Calculated properties

* an antiparallel bilayer of GaS on H-MoTe2 midway between AbA BaaB and AbA CbbC stacking, sites lettered from the bottom, anions in capitals, strained to a common lattice: HSE06-D3(BJ) on r2SCAN+rVV10 geometries (remark: not checked against measurements; sensitive to the layer spacing, which this method didn't relax) energy relative to AbA BaaB stacking 29.94 meV per unit cell